{"compound": "RhFeNi2O6", "space_group": "R3, no. 146", "system": "Fe_Rh (q = 0), 40-atom cell", "method": "HSE03", "theoretical maximum gap around the Fermi energy [eV]": 0.925, "theoretical highest occupied to lowest unoccupied eigenvalue gap [eV]": 0.209, "total magnetic moment per cell [μB]": 33, "maximum spin magnetic moment on a single atom [μB]": 4.126}
{"compound": "Sr2PdO4", "space_group": "Pbam, no. 55", "system": "N_O (next to 1 Pd), 1 in 16", "method": "DD-r2SCANH", "theoretical maximum gap around the Fermi energy [eV]": 1.790, "theoretical highest occupied to lowest unoccupied eigenvalue gap [eV]": 1.790, "total magnetic moment per cell [μB]": 1, "maximum spin magnetic moment on a single atom [μB]": 0.731}
{"compound": "MgCdSe2", "space_group": "P-4m2, no. 115", "method": "GAM", "theoretical maximum gap around the Fermi energy [eV]": 1.389, "theoretical highest occupied to lowest unoccupied eigenvalue gap [eV]": 1.389}
{"compound": "BaAgSbSe3", "space_group": "P2_1/m, no. 11", "system": "Bi_Sb, 1 in 4", "method": "r2SCAN+SOC", "theoretical maximum gap around the Fermi energy [eV]": 0.722, "theoretical highest occupied to lowest unoccupied eigenvalue gap [eV]": 0.722}
{"compound": "BaRhSbO6", "space_group": "P312", "system": "Pt substituting for Rh, 1 in 6", "method": "HSE06 hybrid DFT", "theoretical maximum gap around the Fermi energy [eV]": 1.015, "total magnetic moment per cell [μB]": 11, "maximum spin magnetic moment on a single atom [μB]": 1.199}
{"compound": "Cd2Zn2SeTe3", "space_group": "P-4m2, no. 115", "system": "Au_Cd, 1 in 8", "method": "HSE06 hybrid DFT", "theoretical maximum gap around the Fermi energy [eV]": 1.202, "theoretical highest occupied to lowest unoccupied eigenvalue gap [eV]": 0.000}
{"compound": "MgIn2SnAs4", "space_group": "I-42m", "method": "DD-r2SCANH", "theoretical maximum gap around the Fermi energy [eV]": 0.960, "theoretical highest occupied to lowest unoccupied eigenvalue gap [eV]": 0.960}
{"compound": "reidite (ZrSiO4)", "system": "vanadium-on-Si substitution, 1 in 4", "experiment": "undoped ZrSiO4 (amorphous): band gap 6.0 eV", "method": "HSE06 hybrid DFT", "theoretical maximum gap around the Fermi energy [eV]": 2.872, "theoretical highest occupied to lowest unoccupied eigenvalue gap [eV]": 2.872, "total magnetic moment per cell [μB]": 1, "maximum spin magnetic moment on a single atom [μB]": 0.792}